When wurtzite AlN with Mg on 25% of the cation sites and Zr on 25% of the cation sites, with the dopants confined to every second basal plane (stress-free, Al24Mg12Zr12N48 cell) is calculated with HSE06 hybrid DFT, the static dielectric constant perpendicular to c at fixed strain is 10.31 and the static k value along c at fixed strain is 12.61.
We ran HSE06 hybrid DFT on a N2 molecule at an interstitial site in amorphous InGaZnO with an In:Ga:Zn ratio of 3:1:2 (mean over sites beside voids) (remark: a learned potential made the glass; not checked against measurements; a lower hop is often missed; one hop doesn't show how mobile it is) and found that its minimum E_a for one intersite jump of N2 (q = 0) is 1.67 eV.
When Gd incorporated on the Zn sublattice in zinc telluride (with the pure elements as reservoirs) is calculated with rev-vdW-DF2 with HSE06 band edges (remark: the guest's 4f shell is frozen; not checked against measurements), the formation energy (E_F = E_g/2) is -0.49 eV and the thermodynamically stable charge state at E_F = E_VBM + E_g/2 is 1 e.
We ran PBEsol ΔSCF on r²SCAN geometries on Ga on Al's site next to Ti on Al's site in wurtzite AlN in P63mc (charge +1, atom: Ga with 4 N at 1.93 to 1.99 Å, part of the defect) (remark: such values missed their lab check, which had only other elements) and found that its Ga 2p core-level binding energy shift relative to substitutional Ga on the Al site in charge state 0 is 0.56 eV.
We ran r²SCAN on HSE06 geometries on Cr incorporated on the Si sublattice in sinoite (disilicon dinitride oxide) (charge +1, spin 1/2, about C1 symmetry, nucleus: Si with 1 O at 1.61 Å and 3 N at 1.71 to 1.76 Å, 3.07 Å from the atom with the most spin) (remark: the isotropic part lacks core polarization) and found that its ²⁹Si a_iso is -13.3 MHz and its ²⁹Si anisotropic hyperfine parameter b (with A∥ = a + 2b) is -0.93 MHz.
When the aqueous [Pb(C3H3O4)(H2O)3]⁺ ion (roughly square pyramidal, singlet, ligand bound by 2 carboxyl O, protonated at carboxyl O; ligand, in any protonation state: malonate) is calculated with ωB97M-V/SMD//B3LYP-D4 with no outer waters, the E(HOMO) is -10.328 eV, the lowest unoccupied MO energy (orbital may be spatially diffuse) is 0.579 eV, the solvation energy from a continuum solvent model is -349.1 kJ/mol and the dipole moment in the center-of-mass frame is 9.25 D.
We ran HSE06//r²SCAN+rVV10 on a single In adatom on Si(100)-(2×1), with one Cl on each dimer atom (remark: the same calculation in r2SCAN+rVV10 missed its lab check on barriers; may depend on the cell and k-mesh) and found that its E_a for hopping along the fast-diffusion direction is 0.279 eV and its ΔE_hop, second easiest direction is 0.322 eV.
When the reaction HCOOH* → COOH* + H* on Ru(10-15) precovered with 5.9 C2H5 per nm² (1.35 nm² cell) is calculated with r²SCAN+rVV10//rev-vdW-DF2 (remark: the same calculation in rev-vdW-DF2 missed its lab check on clean surfaces' barriers; the layer rearranges into a higher form than its reference, and a lower one may exist; the layer has a lower arrangement that the search missed; the search may have missed a lower arrangement of the layer), the activation barrier relative to the adsorbed reactant is 0.61 eV.
We ran HSE06 hybrid DFT on Ag incorporated on the Zr sublattice in HZO in Cmmm (with the pure elements as reservoirs) (remark: a hybrid suits this metal reservoir poorly; not checked against measurements) and found that its formation energy (E_F = E_g/2) is 10.89 eV, its thermodynamically stable charge state at E_F = E_VBM + E_g/2 is -3 e, its defect formation energy ΔH_D,q (q = +1, E_F = E_V) is 12.81 eV, its defect formation energy ΔH_D,q (q = 0, E_F = E_V) is 13.59 eV, its defect formation energy ΔH_D,q (q = -1, E_F = E_V) is 14.58 eV and its defect formation energy ΔH_D,q (q = -2, E_F = E_V) is 16.34 eV.
We ran r²SCAN ΔSCF on O incorporated on the C sublattice neighboring a H interstitial in 4H-silicon carbide (4H polytype, charge -1, on the C site with 4 Si at 1.89 Å, atom: C with 4 Si at 1.84 to 1.89 Å, 2.3 Å from the defect) (remark: such values missed their lab check) and found that its carbon 1s core-electron binding energy minus its value at the same site in the defect-free lattice is -0.69 eV, its C 1s core-level binding energy shift relative to the average over C sites in the perfect crystal is -0.71 eV, its initial-state C 1s binding-energy shift with respect to the corresponding site in the pristine crystal is -0.65 eV and its final-state term of the C 1s CLS (referenced to the equivalent site in the defect-free bulk) is -0.04 eV.
When 2H-MoS2 (P63/mmc) with V on 12.5% of the Mo sites (2.3×10²¹ cm⁻³) (bulk layered crystal, periodic array of neutral dopants, at the undoped r2SCAN+rVV10 lattice, no spin-orbit coupling) is calculated with TASK on r²SCAN+rVV10 geometries (remark: not checked against measurements), the energy of the conduction valley at K relative to the valley between Γ and K (undoped host) is -0.072 eV and the change on doping in the energy of the conduction valley at K relative to the valley between Γ and K is -0.055 eV.
When a C atom (in a molecule with no bond to the surface; bonded to H, 2 C and Ru; one of 8 alike) of intact adsorbed Ru(EtCp)2 on amorphous Si3N4 with NH2 and NH surface densities of 4.3 and 4.3 nm⁻², respectively (coverage 0.86 per nm²) is calculated with r²SCAN+rVV10 (remark: one small patch, and a learned potential made the glass; the surface is metastable, as it has a lower form), the bonded C–H distance is 1.08 Å, the bonded C–C distance is 1.43 Å, the bonded C–Ru distance is 2.18 Å and the z − z(top heavy atom of the adsorbate-free surface) is 3.3 Å.
When an O atom (bonded to 3 Ga; 2.68 Å from the defect) at interstitial H (charge -1; as H on metal; nearest metals In at 1.7 Å, In at 2.3 Å, Ga at 3.0 Å, In at 3.1 Å and Ga at 3.1 Å) in amorphous In-Ga mixed oxide with a molar In-to-Ga ratio of 1:2 is calculated with r2SCAN meta-GGA (remark: such values missed their lab check; a learned potential made the glass; usually not the lowest form at this charge), the ¹⁷O quadrupolar coupling constant C_Q is 4.53 MHz and the quadrupolar asymmetry parameter η_Q is 0.78.
We ran r²SCAN on r²SCAN+rVV10 geometries on the adsorbed product of the step O-H* + Ta(NtBu)(NEt2)3 → O-Ta(NtBu)(NEt2)2* + HNEt2 on amorphous HfO2 surface at a coverage of 6.7 OH per nm² (coverage 0.84 per nm²) (remark: one small patch, and a learned potential made the glass; the product may have lower forms) and found that its ΔVL on adsorption with respect to the adsorbate-free substrate is 0.02 eV.
We ran LAK on r²SCAN geometries on an In atom (bonded to 5 O at 2.08 to 2.25 Å) in a-InGaZnO (In:Ga:Zn = 2:3:1) (defect-free, quenched sample 5) (remark: such values missed their lab check, which had only other elements; a learned potential made the glass) and found that its nuclear quadrupole interaction constant C_Q(¹¹⁵In) is -256 MHz.
We ran HISS on interstitial Pt in alpha-Al2O3 in R-3c (net spin 0 μB at charge +4 and 1 μB at charge +3) (remark: the same atoms are lower as another defect; an unsure charge correction) and found that its ΔQ (+4/+3) is 1.63 amu^½ Å and its largest atom displacement on changing charge state, +4/+3 is 0.20 Å.